## (110) B3 AlAs surface, thickness t = 8.1 Å
DFT (LDA) results
surface energy: 0.89 J/m2

## (112̄0) MgCd₂O₃ surface (P3m1), thickness t = 5.1 Å
MACE-MPA-0 (machine-learned potential) results
surface energy: 0.84 J/m2

## (001) ordered In₀.₅Ga₀.₅Bi surface (P4̄m2), thickness t = 19.2 Å
PET-OMat-S (machine-learned potential) results
surface energy: 0.17 J/m2

## (100) PtPdSi₂ surface (Pmn2₁), thickness t = 7.2 Å
MACE-MPA-0 (machine-learned potential) results
surface energy: 1.43 J/m2

## (110) MnZn surface (Pm3̄m), thickness t = 4.2 Å
SevenNet-0 (machine-learned potential) results
surface energy: 1.09 J/m2

## lautite (CuAsS), (010) slab, thickness t = 5.6 Å
DFT-PBEsol results
surface energy: 0.50 J/m2

## (112̄0) SrPtAs surface (P6₃/mmc), thickness t = 10.7 Å
DFT-PBE results
surface energy: 0.84 J/m2

## delta′-NbN (P63/mmc), (10-10) surface, 5.1 Å film
DFT (r2SCAN) results
remark: doubtful: it includes the strain energy of another functional's geometry
surface energy: 2.35 J/m2

## ZrO2 (Pca21), (100) surface, 7.9 Å film
rigid-ion Morse (force field) results
surface energy: 2.11 J/m2
experimental value: ZrO2 (amorphous): mean surface energy 0.7 J/m² (surface enthalpy, derived from experimental data)

## beta-Ge3N4 (P63/m), (0001) surface, 4.6 Å film
DFT-PBEsol results
surface energy: 2.23 J/m2

## (110) ThSiO₄ surface (I4₁/amd), thickness t = 12.6 Å
r2SCAN+SOC results
remark: doubtful: it includes the strain energy of another functional's geometry
surface energy: 1.25 J/m2

## (100) InGa₂N₃ surface (Cmc2₁), thickness t = 9.9 Å
PET-OMAD-S+D3(BJ) (machine-learned potential) results
surface energy: 2.14 J/m2

## (112̄0) Mg₂ZnO₃ surface (P3̄m1), thickness t = 9.0 Å
DFT (r2SCAN) results
surface energy: 2.18 J/m2

## rock-salt CaSe (Fm-3m), (001) surface, 11.8 Å film
DFT-PBE results
surface energy: 0.36 J/m2

## (110) β-Ga₂O₃ surface, thickness t = 6.0 Å
DFT-PBEsol results
remark: doubtful: it includes the strain energy of another functional's geometry
surface energy: 1.22 J/m2

## (112̄0) PtTe₂ surface (P3̄m1), thickness t = 10.1 Å
DFT-PBEsol results
remark: doubtful: it includes the strain energy of another functional's geometry
surface energy: 0.89 J/m2

## (112̄0) ordered Hf₀.₅Zr₀.₅Se₂ surface (R3̄m), thickness t = 9.9 Å
rev-vdW-DF2 results
remark: doubtful: it includes the strain energy of another functional's geometry
surface energy: -0.01 J/m2

## (0001) Ag surface (R3̄m), thickness t = 14.2 Å
EAM (force field) results
surface energy: 0.62 J/m2
experimental value: Ag (Fm-3m): mean surface energy 1.13 J/m² (solid-vapor interface)

## (110) rock-salt SnTe surface, thickness t = 9.1 Å
MS2 results
surface energy: 0.30 J/m2

## hcp Cu (P63/mmc), (0001) surface, 10.3 Å film
DFT-PBE results
surface energy: 1.31 J/m2
experimental value: Cu (Fm-3m): mean surface energy 1.78 J/m²

## (110) Pt₃Cu surface (Pmmm), thickness t = 6.8 Å
DFT-PBE results
surface energy: 1.46 J/m2

## (101̄0) K₂PtF₆ surface (P3̄m1), thickness t = 20.4 Å
DFT (r2SCAN) results
remark: doubtful: it includes the strain energy of another functional's geometry
surface energy: 0.24 J/m2

## (112̄0) B4 MgO surface, thickness t = 8.3 Å
DFT-PBE results
surface energy: 1.33 J/m2
experimental value: MgO (Fm-3m): mean surface energy 1.04 J/m² (powder, smoke particles, heat of solution)

## (001) C54 TiSi₂ surface (Fddd), thickness t = 4.2 Å
MACE-MPA-0 (machine-learned potential) results
surface energy: 1.72 J/m2